{"formula": "monoclinic Ca5Te3SSe", "sg": "Cm", "xc": "SevenNet-0 (machine-learned potential)", "remark": "without LO-TO splitting", "highest Γ-point phonon frequency [cm⁻¹]": 194}
{"formula": "rhombohedral TiNb2Si2C5", "sg": "R3m", "xc": "PET-OMat-S (machine-learned potential)", "remark": "without LO-TO splitting", "highest Γ-point phonon frequency [cm⁻¹]": 760}